DFT results

compound & symmetry & case & functional & result \\
\hline
B2 WMo & - & -1.5% uniaxial deformation along [111] & r²SCAN & density of states N(E) averaged over approximately E$_F$ ± 0.2 eV 0.483 states/eV per atom; E$_{strain}$ 4.164 meV per atom; longitudinal stress in uniaxial tension (+) or compression (−) -5.679 GPa \\
C1 Hf1 Si1 Ta1 & R3m & - & GGA-PBEsol & density of states N(E) averaged over approximately E$_F$ ± 0.2 eV 0.558 states/eV per atom; mean magnitude of the group velocity on the Fermi surface 4.561 10⁵ m/s \\